Computed values

adsorbed Ti monomer on Cu(100) stretched biaxially by 3% by r2SCAN+rVV10 (remark: this method missed its lab check on metal adatoms) -> adatom binding energy relative to the free atom (negative = bound) -3.504 eV
a single Co adatom on two layers of pseudomorphic Ti on Ta(110) by GGA-PBEsol (remark: the same calculation in r2SCAN+rVV10 missed its lab check on metal adatoms; functionals disagree on its spin; the added element's arrangement is assumed) -> adatom binding energy relative to the free atom (negative = bound) -5.520 eV